{"compound": "alpha-PbO2-type GeO₂", "system": "substitutional Co on the Ge site, 1/8 substitution", "method": "LAK", "net spin magnetic moment per cell [Bohr magnetons]": 5, "largest on-site spin moment [Bohr magnetons]": 3.261}
{"compound": "F₅H₂K₂OV", "space_group": "No. 15", "method": "SOGGA11", "largest on-site spin moment [Bohr magnetons]": 1.827}
{"compound": "Co₅Fe₂Ti", "space_group": "No. 139", "system": "neutral Co antisite on the Fe site, vs. pure elements, 32 atoms/cell", "method": "DFT (r2SCAN)", "remark": "doubtful", "formation energy E_f [eV]": 0.45}
{"compound": "RhAu2Zn3", "space_group": "P4/mmm", "system": "neutral Zn-on-Au antisite, 24-atom cell", "method": "TASK", "N(E) within ~0.4 eV of EF [states/eV per atom]": 0.245}
{"compound": "MnTiO3", "space_group": "Pnma", "system": "(100) surface, 10.6 Å film", "method": "DFT (PBEsol)", "remark": "not the ground state", "γ_surf [J m-2]": 0.97}
{"compound": "Co₃GeY₂", "space_group": "No. 194", "system": "neutral Y vacancy, periodic cell with 36 atoms", "method": "DFT (r2SCAN)", "N(E) within ~0.4 eV of EF [states/eV per atom]": 0.598, "spin polarization ratio near the Fermi energy [%]": -32.14, "net spin magnetic moment per cell [Bohr magnetons]": 20.48, "largest on-site spin moment [Bohr magnetons]": 1.627}
{"compound": "spinel In₂MgSe₄", "system": "neutral Mg vacancy, vs. pure elements, 28 atoms/cell", "method": "hybrid DFT (HSE06)", "remark": "doubtful: it includes the strain energy of another functional's geometry", "formation energy E_f [eV]": 5.16}
{"compound": "Ca₃HfN₆Zr₂", "space_group": "No. 12", "system": "(100) surface, thickness t = 14.1 Å", "method": "DFT (LDA)", "valence band maximum below the vacuum level [eV]": 3.59}
{"compound": "AlCd₄S₁₂Zn₇", "space_group": "No. 8", "system": "near pair", "method": "DFT (r2SCAN)", "remark": "doubtful: the reference from which the result counts may be unsound", "pair interaction energy E_int (negative values indicate attraction) [eV]": 0.199}
{"compound": "Ga3AlN4", "space_group": "R3m", "system": "neutral Ga vacancy (site 2 of 3), 32-atom cell", "method": "revTPSS", "net spin magnetic moment per cell [Bohr magnetons]": 1, "largest on-site spin moment [Bohr magnetons]": 0.519}
{"compound": "grattarolaite (Fe₃O₇P)", "system": "neutral P antisite on the Fe site, periodic cell with 33 atoms", "method": "B3LYP", "remark": "not the ground state", "computed largest eigenvalue gap in the neighborhood of the Fermi level [eV]": 1.311, "computed energy gap between occupied and unoccupied states [eV]": 0.000, "net spin magnetic moment per cell [Bohr magnetons]": 38, "largest on-site spin moment [Bohr magnetons]": 4.162}
{"compound": "Ag₄ScY", "space_group": "No. 65", "system": "(100) surface, thickness t = 7.6 Å", "method": "hybrid DFT (HSE06)", "computed VBM–CBM gap [eV]": 0.00}
{"compound": "La2Zn2In", "space_group": "P4/mbm", "method": "PET-OMAD-S (machine-learned potential)", "formation energy per atom [eV per atom]": -0.43}
{"compound": "InNdPt", "space_group": "No. 189", "method": "DFT (PBEsol)", "remark": "doubtful", "cell length c [angstrom]": 4.043}
{"compound": "Ni2Si", "space_group": "P4/nmm", "system": "(100) surface, 11.9 Å film", "method": "DFT (r2SCAN)", "work function [eV]": 4.75, "observed": "Ni2Si (Pnma): work function = 4.9 eV"}
{"compound": "CaO₆PbSn₂", "space_group": "No. 38", "system": "neutral Pb antisite on the Sn site, periodic cell with 30 atoms", "method": "hybrid DFT (HSE06)", "mean radial shift ⟨Δr⟩ of the defect's first neighbours (negative if inward) [angstrom]": 0.073, "largest displacement magnitude among host-lattice atoms [angstrom]": 0.174}